Computed values

| Crystal | Space group | Case | Theory | Remark | Result |
|---|---|---|---|---|---|
| hydroxylated monoclinic HfO2(-111) with 2.3 terminal and 2.3 bridging OH/nm² | - | reaction O-H* + Cu(acac)2 → O-Cu(acac)* + Hacac (first ligand exchange), in-plane supercell area 1.31 nm² | r2SCAN+rVV10 | crowded by its periodic images | transition-state Bader charge of the reacting H atom 0.66 e; transition-state Bader charge of the reacting Cu atom 1.26 e |
| CoSi2 | Fm-3m | interstitial Cr next to a vacancy of Co, in a hole beside the vacant site | DFT (r2SCAN) | not checked against measurements; it's magnetic in only some functionals | ΔEf relative to substitutional Cr on the Co sublattice -0.85 eV; relative formation energy of Cr (most stable site = 0) under extreme Co-rich conditions, at which a native defect forms at no energy cost 1.53 eV; relative formation energy of Cr (most stable site = 0) under extreme Si-rich conditions, at which a native defect forms at no energy cost 0.59 eV; relative formation energy of Cr (most stable site = 0) at chemical potentials midway between the two limits 1.06 eV |
| bare (110)-oriented Mo | - | band of the wag of CH2 bonded to C and Ru (the higher in wavenumber of 2 such; one mode per cell) at the reacting site after the step Ru(dmbd)(CO)3 → Ru(dmbd)(CO)2* + CO* (dmbd = 2,3-dimethylbutadiene), 1.1 nm² per periodic cell | r2SCAN+rVV10 | not checked against measurements; the product may have lower forms | infrared intensity I⊥ (per cell, field perpendicular to the surface plane) 0.2 km/mol |
| Cl_i defect in amorphous In-Ga oxide, cation ratio In:Ga = 1:2 | - | mean across sites | HSE06 + transition-state theory with r2SCAN prefactors | a learned potential made the glass; not checked against measurements; a lower hop is often missed; one hop doesn't show how mobile it is | lg of the lowest-barrier Cl migration-hop rate in s⁻¹, charge -1, at 100 °C -6.7; lg of the lowest-barrier Cl migration-hop rate in s⁻¹, charge -1, at 250 °C -1.1; lg of the lowest-barrier Cl migration-hop rate in s⁻¹, charge -1, at 400 °C 2.1 |
| reaction Ni(dmap)2* → Ni(CH3N(CH3)CH2C(CH3)O)(dmap)* + H* on Al/Ni-terminated NiAl(110) precovered with 4.9 Al(CH3) per nm² | - | 1.64 nm² cell, dmap: 1-dimethylamino-2-propoxide | harmonic transition-state theory on rev-vdW-DF2 | this method missed its lab check on clean surfaces' barriers; close to its periodic image, so may depend on the cell's size; the barrier may be too high, as the path starts above the reactants' lowest state | log10 kb (s⁻¹ per site, unit coverages) at 300 °C 8.8 |
| clean GaAs(110) surface | - | surface Ga atom (bonded to 3 As, and to Si of the adsorbate; 0.2 Å below the adsorbate-free surface's top heavy atom) beside the adsorbed product of the step Si2Cl6 → SiCl3* + SiCl3* (SiCl3 = trichlorosilyl), coverage 0.74 × 10¹⁴ cm⁻² | r2SCAN ΔSCF on r2SCAN+rVV10 geometries | its lab check passed, but had no case like this; its calibration, in a metal, may not carry over; the product may have lower forms | Ga 2p3/2 core-level binding energy (CLBE, from the surface's pre-adsorption vacuum level, aligned to one measured peak) 1121.86 eV |
| alpha-quartz silicon dioxide | - | Hf_{Si}-P_{Si} pair, charge 0, spin 1/2, about C1 symmetry, nucleus: O with 1 Si at 1.63 Å, 1 P at 1.73 Å and 1 Hf at 2.82 Å, 1.73 Å from the atom with the most spin | hybrid DFT (HSE06) | this charge is never the stable one | isotropic ¹⁷O hyperfine constant A_iso -161 MHz; anisotropic ¹⁷O hyperfine coupling constant b (A∥ = a + 2b) -27.8 MHz; ¹⁷O NQCC -6.00 MHz; EFG asymmetry parameter η 0.54; net spin within the atom's Voronoi cell 0.174 electrons; Ns↑ − Ns↓ in the atom's PAW sphere 0.018 electrons |
| H interstitial in amorphous In-Al-Zn-O (In:Al:Zn = 3:1:2) | - | total charge -1, r(H–In) = 1.79 Å, r(H–Zn) = 1.86 Å, r(H···O) = 2.28 Å to the nearest O | DFT (r2SCAN) | a learned potential made the glass; this method's wavenumbers just missed their lab check | top harmonic frequency among the H vibrations 1670 cm⁻¹; H Bader charge -0.44 e |
| reaction Ru(CH2CHCHCH2)(PhEt)* → Ru(CH2CHCHCH2)* + PhEt* on Ru(10-15) precovered with 11.8 H per nm² | - | 1.69 nm² cell, PhEt: ethylbenzene | optB88-vdW//rev-vdW-DF2 | the same calculation in rev-vdW-DF2 missed its lab check on clean surfaces' barriers; an adsorbate's ring lies on the surface, and has nearly left its metal | forward activation barrier from the adsorbed reactant 0.15 eV |
| bare In0.5Ga0.5As(110) | - | etch step HCl(g) → Cl (on 1 In) + H (on 1 As) (HCl splitting its H-Cl bond, starting over In and As), 1.46 nm² cell | RPBE//r2SCAN+rVV10 | not checked against measurements; the alloy is an ordered stand-in | reactant adsorption energy (negative if bound) -0.06 eV; product energy relative to the separated reactants -0.59 eV; energy of the same dissociation from the separated reactants to its lowest product found, which may be bonded otherwise than in the equation -0.69 eV |
| C interstitial near the nitrided SiO2/4H-SiC interface on the polar faces | - | 5.4 Å into the 4H-SiC from interface 2, the C face, (000-1), of 4H-SiC against nitrided SiO2, bonded to 1 C + 2 Si at charge +2, bonded to 4 Si at charge -2 | TASK | one site in one model; the same calculation in HSE06 missed its lab check | +2/+1 trap level above the valence band edge of 4H-SiC 0.61 eV; +1/0 trap level above the valence band edge of 4H-SiC 1.28 eV; 0/-1 trap level above the valence band edge of 4H-SiC 2.48 eV |
| AlF3 adsorbed on the Al-terminated Ni2Al3(10-11) surface | - | - | detailed balance with unit sticking on optB88-vdW//rev-vdW-DF2 | the same calculation in rev-vdW-DF2 missed its lab check on binding energies | log10 of the rate constant for desorption in s⁻¹ at 200 °C -11.2; log10 of the rate constant for desorption in s⁻¹ at 300 °C -6.4; log10 of the rate constant for desorption in s⁻¹ at 400 °C -3.0 |
| zinc(II) oxide (ZnO) | - | Ag_{Zn}-V_{O} pair, N↑ − N↓ equivalent to 0 μB at q = +1 and 1 μB at q = 0 | hybrid DFT (HSE06) | one charge is never the lowest (negative U); such energies were too low in their lab check | E_abs for electron photoemission to the conduction band from q = 0 (vertical) 1.85 eV; vertical emission energy for radiative hole capture at charge state 0 0.69 eV |
| single H trapped at an O vacancy in amorphous In–Ti–O with an In:Ti cation ratio of 5:1 | - | q = +1, H–In = 1.86 Å, nearest O at 2.65 Å from H | DFT (r2SCAN) | a learned potential made the glass; this method's wavenumbers just missed their lab check | top harmonic frequency among the H vibrations 1350 cm⁻¹; H Bader charge -0.49 e |
| fully OH-passivated Si(111) (one group on each first-layer atom) | - | band of the skeletal bend at Mo bonded to Cl and three O (mixed with the torsion of OH bonded to Si; 2 modes per cell) at the reacting site after the step O-H* + MoO2Cl2 → O-MoO2Cl* + HCl, 1.2 nm² per periodic cell | rev-vdW-DF2 | not checked against measurements; an idealized termination; the product may have lower forms | infrared intensity I⊥ (per cell, field perpendicular to the surface plane) 2.6 km/mol |
| gaseous YEt(OH) | - | name: ethyl(hydroxo)yttrium | ωB97M-V//ωB97X-D3(BJ) | not checked against measurements | adiabatic IE with rearrangement upon ionization 5.25 eV |